Simulation summary

We ran optB88-vdW//rev-vdW-DF2 on the reaction Ni(tmeda)(C2H5)Cl* → Ni(tmeda)Cl* + C2H5* on Al-terminated NiAl(100) (tmeda: tetramethylethylenediamine) (remark: the same calculation in rev-vdW-DF2 missed its lab check; a bond is so stretched that an adsorbate may be little more than its pieces; a pose with a barely broken bond is lower; no saddle, as the path falls straight to the products) and found that its energy barrier of the proposed pathway from the adsorbed reactant is 0.03 eV.